Simulation summary

TlFeSe2 (space group P3m1) by r²SCAN => stabilization energy of the most stable spin configuration found, collinear or not, relative to the trial's own configuration 27.0 meV per magnetic atom, noncollinear stabilization energy with the crystal structure held fixed 33.8 meV per magnetic atom, ∠(Si, Sj) for the closest spins that are neither parallel nor antiparallel 120 degrees, noncollinear (NCL) energy gain ΔE vs. the lowest collinear (CL) state 27.0 meV per magnetic atom, noncoplanar energy gain ΔE vs. the lowest collinear or coplanar spin arrangement 0.0 meV per magnetic atom, energy of the FM state above the lowest magnetic order (collinear or noncollinear) 294 meV per magnetic atom